DFT results

When substitutional vanadium on the Si site neighboring a C monovacancy in 4H-silicon carbide (C(h) and Si(h) sites, M = 1 μB (q = 0) and 0 μB (q = -1)) is calculated with HSE06 + one-dimensional multiphonon theory (remark: the spin is unsure; a lower electronic state was found; the carrier changes its orbital on the way; from an extrapolated curve; other routes probably dominate; such values missed their lab check badly, and real capture can be far faster), the direct MPE hole capture cross section at 300 K (initial charge -1) is 1.6e-18 cm², the direct MPE hole capture cross section at 150 K (initial charge -1) is 1.2e-18 cm², the direct MPE hole capture cross section at 450 K (initial charge -1) is 3.6e-18 cm², the direct multiphonon hole capture coefficient at 300 K for the defect in charge state -1 is 1.5e-11 cm³/s and the local Arrhenius activation energy of the cross-section for capturing a hole at charge -1, near 300 K is 0.04 eV.
We ran r2SCAN + one-dimensional multiphonon theory with HSE06 coupling on substitutional Ti on the W site (Ti_W) in 2H-tungsten diselenide in P6_3/mmc (total spin moment of 0 μB in the 0 charge state and 1 μB in the -1 charge state) (remark: the spin is unsure; other routes probably dominate; such values missed their lab check badly, and real capture can be far faster) and found that its direct MPE hole capture cross section at 300 K (initial charge -1) is 5.4e-18 cm².
We ran HISS + one-dimensional multiphonon theory with HSE06 coupling on substitutional Mo on the In site neighboring an In monovacancy (Mo_In–V_In) in cubic indium(III) oxide (on In bonded to 6 O at 2.18 Å on average and In bonded to 6 O at 2.19 Å on average, magnetization 1 μB per cell at charge +1 and 0 μB per cell at charge 0) (remark: one charge is never the lowest (negative U); the host also self-traps holes; from an extrapolated curve; such values missed their lab check badly, and real capture can be far faster) and found that its direct MPE hole capture cross section at 300 K (initial charge 0) is 3.8e-15 cm².
We ran HISS + one-dimensional multiphonon theory with HSE06 coupling on Li on Ga's site next to Mg on Ga's site in wurtzite GaN in P63mc (net spin 2 μB at charge +1 and 1 μB at charge 0) (remark: the same atoms are lower as another defect; other routes probably dominate; such values missed their lab check badly, and real capture can be far faster) and found that its electron trapping cross-section at 300 K, direct multiphonon mechanism, trap charge +1 before capture is 1.3e-24 cm² and its direct MPE hole capture cross section at 300 K (initial charge 0) is 1.5e-16 cm².